Simulation summary

magnesium bromide (space group P-3m1), cell parameters taken from MgCl2
functional: PBE+D3(BJ)
average nearest-neighbor distance ⟨dNN⟩: 2.590 Å
average nearest-neighbor distance at the 3-coordinate Br site: 2.590 Å

manganese antimonide (space group P6_3/mmc)
functional: DFT-r2SCAN
DOS within ~0.2 eV of EF: 0.426 states/eV per atom
average vF: 5.938 10⁵ m/s
electron spin polarization in an energy window around EF: 13.30 %
maximum atom-resolved spin moment: 3.467 μB
expt.: ordered moment 3.3 μB (powder, for Mn, 293 K, form factor extrapolated to H = 0, neutron diffraction)